We ran CCSD(T)//PBE0-D3(BJ) on the gas-phase reaction Te(nPr)Cl → TeCl + nPr (remark: spin-orbit coupling is treated only roughly) and found that its DH_298 (bond dissociation enthalpy) is 221.9 kJ mol⁻¹. We ran CCSD(T)//PBE0-D3(BJ) on the gas-phase reaction AlEt3(py) → AlEt3 + pyridine (py: pyridine) and found that its DH_298 (bond dissociation enthalpy) is 115.8 kJ mol⁻¹. We ran r2SCAN-D4//PBE0-D3(BJ) on the gas-phase reaction SiCl3(OH) → SiCl3 + OH (remark: not checked against measurements) and found that its DH_298 (bond dissociation enthalpy) is 514.5 kJ mol⁻¹. We ran PBE0-D3(BJ) on the gas-phase reaction Sn(NHMe)4 → Sn(NHMe)3 + NHMe (remark: not checked against measurements) and found that its DH_298 (bond dissociation enthalpy) is 245.6 kJ mol⁻¹ and its ΔS of reaction at T = 298 K and p = 1 bar is 182 J/(mol K).